Compound; Symmetry; Method; Remark; Energy relative to the composition-weighted average of Sr2ZrMnO6 and Ba2ZrMnO6 in their P4/mmm forms [meV atom⁻¹]
BaSrZrMnO6; Pmmm, orthorhombic; DFT-PBEsol; "not the ground state; doubtful: it includes the strain energy of another functional's geometry"; 3.298